compound; system; method; remark; initial-state ΔBE(O 1s) vs. the O mean in the defect-free film [eV]; defect-induced initial-state shift in the O 1s binding energy of the same atom [eV]
InGaZnO4 in a low-density amorphous state at 5.24 g/cm³; "O atom (bonded to 2 Ga and 1 Zn; 2.50 Å from the defect) at interstitial H (charge +1; as a hydroxyl; nearest metals In at 2.6 Å, Zn at 2.7 Å, Zn at 2.7 Å, Zn at 2.7 Å and Ga at 3.3 Å)"; r2SCAN; "not checked against measurements; a learned potential made the glass; without the cell's charged background, about 0.2 eV higher per unit of positive charge; with the core hole its sign may differ"; 0.07; 0.09